In5SnSb3Te [P1], Ge(In) (site 5 of 5), 1 of 15 replaced by DFT-r2SCAN → lattice parameter a 6.585 Å, length of lattice vector b 8.048 Å, unit-cell parameter c 8.049 Å, average distance from the dopant site to its 4 nearest neighbors 2.780 Å, volume change per atom -0.445 %